First-principles data

rVV10 run on ordered WSe0.25Te1.75 (space group Cm, #8), neutral Se-on-Te antisite defect (Se_Te) (site 3 of 7), 24-atom cell, from the pure elements finished: E_f = -0.6 eV
r2SCAN+D3(BJ) run on niobium tungsten sulfide (NbW3S8) (space group Pmm2, #25), neutral Li interstitial (Li_i), 24-atom cell, from the pure elements finished: E_f = -2.1 eV